Calculated properties

Within r2SCAN+rVV10, a surface W atom (bonded to 10 W, and to O and C of the adsorbate; 0.1 Å above the adsorbate-free surface's top heavy atom; one of 2 alike) beside intact adsorbed RuCpEt(CO)2 on W(110) (clean surface) (adsorbed at a surface density of 0.88 × 10¹⁴ per cm²) is found to have a length of the shortest tungsten–tungsten bond of 2.65 Å, a maximum W–W bond length of 3.20 Å, a length of the W-O bond to the adsorbed species of 2.15 Å and a length of the W-C bond to the adsorbed species of 2.22 Å.
The band of the Si-H stretch of SiH bonded to three Si (2 modes per cell) at the reacting site after the step O-H* + O-MoO2Cl* → (O)2MoO2* + HCl (earlier: MoO2Cl2 binds at O-H and loses Cl as HCl) on Si(100)-(2×1):H,OH (one of each per dimer, OH at the same end of every dimer in a row) (1.2 nm² per periodic cell) was studied in rev-vdW-DF2 (remark: the product may have lower forms), where its average length of the bonds undergoing the stretching vibration equals 1.502 Å.
CH3O adsorbed on Ir(111) precovered with 3.9 CO per nm² (1.03 nm² cell) was studied in optB88-vdW//rev-vdW-DF2 (remark: the same calculation in rev-vdW-DF2 missed its lab check on clean surfaces), where its ΔE_form with CH4, H2O and H2 gases as the energy reference equals 1.18 eV and its ΔΔE_ads vs. clean surface (positive = weaker binding) equals 0.11 eV.
Within r2SCAN+rVV10, the reaction SiH3(NiPr2) → SiH3* + NiPr2* (dissociative adsorption) on anatase TiO2(101), bare (A_cell = 1.16 nm²) (remark: charges from the smooth valence density) is found to have a total Bader charge of the atoms that came from the gas, at the transition state of 0.26 e and a summed Bader charge of the atoms from the gas phase in the adsorbed-product state of 0.53 e.